Computed values

We ran LDA on a neutral missing Ga atom (site 2 of 3) in ordered Ga0.5Al0.5Sb (space group Pm) (24-atom simulation cell, with respect to the elemental phases) (remark: doubtful) and found that its energy of formation is 2.19 eV. We ran PBEsol+D3 on a neutral missing Al atom (site 5 of 5) in ordered AlP0.2As0.8 (space group R3m) (30-atom simulation cell, with respect to the elemental phases) (remark: doubtful: it includes the strain energy of another functional's geometry) and found that its energy of formation is 4.39 eV. When a neutral Na interstitial in NaLaNi4Si2 (space group P-6m2) (32-atom cell, from the pure elements) is calculated with LDA (remark: doubtful: it includes the strain energy of another functional's geometry), the energy of formation is -0.16 eV. When the neutral Cd self-interstitial in Cd3SSeTe (space group P3m1) (24-atom simulation cell, with respect to the elemental phases) is calculated with PBE, the energy of formation is 1.83 eV. When a neutral missing Al atom (site 2 of 4) in Al9NbTi2 (space group P-1) (24-atom simulation cell, with respect to the elemental phases) is calculated with PBE (remark: doubtful: it relaxed to a cell whose proportions differ from the given one's by over 8%), the energy of formation is 2.71 eV. When the neutral Sn self-interstitial in ordered Cd0.5Zn0.5Sn0.5Ge0.5O3 (space group R3) (40-atom simulation cell, with respect to the elemental phases) is calculated with LDA (remark: doubtful: it includes the strain energy of another functional's geometry), the energy of formation is 1.38 eV. We ran PBE+D3 on a neutral missing Ge atom in ordered Si1.5Ge1.5N4 (space group R3) (28-atom simulation cell, with respect to the elemental phases) (remark: doubtful: it includes the strain energy of another functional's geometry) and found that its energy of formation is 7.78 eV. We ran LAK on a neutral missing Ir atom in PdIrGe (space group P4/nmm) (24-atom simulation cell, with respect to the elemental phases) (remark: doubtful: it includes the strain energy of another functional's geometry) and found that its energy of formation is 0.36 eV. We ran MACE-MPA-0 (machine-learned potential) on a neutral missing Al atom in ordered Sc0.5Al0.5N (space group R-3m) (28-atom simulation cell, with respect to the elemental phases) and found that its energy of formation is 6.10 eV. When a neutral Mo-on-Be antisite defect (site 1 of 2) in C14 MoBe2 (Be-rich case, periodic cell with 36 atoms) is calculated with PBEsol, the energy of formation is 3.34 eV. When a neutral missing Ti atom in SnTi3 (space group Pm-3m) (Sn-rich case, periodic cell with 32 atoms) is calculated with PBE (remark: doubtful: it includes the strain energy of another functional's geometry), the energy of formation is 0.96 eV. We ran MACE-MPA-0+D3(BJ) (machine-learned potential) on a neutral missing O atom (site 6 of 6) in ordered Hf0.75Zr0.25O2 (space group Pmm2) (24-atom simulation cell, with respect to the elemental phases) and found that its energy of formation is 5.85 eV. When a neutral missing O atom (site 1 of 2) in barium zirconate (BaZrO3) (space group I4/mcm) (30-atom simulation cell, with respect to the elemental phases) is calculated with PBE, the energy of formation is 6.37 eV. When a neutral S vacancy (site 2 of 2) in Sn2S3Se (space group Ima2) (24-atom cell, from the pure elements) is calculated with PET-OMat-S (machine-learned potential), the energy of formation is 1.34 eV. When a neutral Al-on-Ga antisite defect in ordered Ga0.5Al0.5Sb0.5As0.5 (space group R3m) (28-atom simulation cell, with respect to the elemental phases) is calculated with PBEsol, the energy of formation is -0.03 eV. When a neutral O vacancy (site 3 of 4) in Na4SnO4 (space group P-1) (36-atom cell, from the pure elements) is calculated with MACE-MPA-0 (machine-learned potential), the energy of formation is 3.27 eV. We ran PBE on a neutral missing Se atom (site 1 of 2) in Ge6S3Se2Te (space group P3m1) (36-atom simulation cell, with respect to the elemental phases) (remark: doubtful: it includes the strain energy of another functional's geometry) and found that its energy of formation is 2.04 eV. We ran PBE on a neutral Ge-on-Pb antisite defect in PbGeO4 (space group Pmn21) (24-atom simulation cell, with respect to the elemental phases) (remark: doubtful: it includes the strain energy of another functional's geometry) and found that its energy of formation is -3.49 eV. When a neutral W-on-Se antisite defect (site 2 of 3) in ordered W0.5Mo0.5S0.5Se1.5 (space group P3m1) (24-atom simulation cell, with respect to the elemental phases) is calculated with PBE (remark: doubtful: it includes the strain energy of another functional's geometry), the energy of formation is 5.75 eV. We ran PET-MAD-S 1.6 (machine-learned potential) on the neutral N self-interstitial in theta-tantalum nitride (space group P-6m2) (N-rich case, periodic cell with 36 atoms) and found that its energy of formation is 4.07 eV. We ran PET-OMAD-S (machine-learned potential) on a neutral missing C atom (next to 1 Ti and 5 Zr) in ordered Zr0.8Ti0.2C (space group C2/m) (30-atom simulation cell, with respect to the elemental phases) and found that its energy of formation is 0.95 eV. We ran PBE on a neutral Zr vacancy in HfZr (space group P-6m2) (36-atom cell, Hf-rich) and found that its energy of formation is 2.11 eV. We ran PET-MAD-S 1.6 (machine-learned potential) on a neutral N vacancy (next to 4 V and 2 W) in VW2N3 (space group Amm2) (30-atom cell, from the pure elements) and found that its energy of formation is 2.05 eV. When a neutral Cu-on-In antisite in CuInSe2 (space group P3m1) (36-atom cell, from the pure elements) is calculated with PET-OMat-S (machine-learned potential), the energy of formation is 0.42 eV.